{"formula": "Sc4SeS3", "sg": "Cmmm", "case": "(010) surface", "xc": "r2SCAN+rVV10", "specific surface energy [J m-2]": 0.79}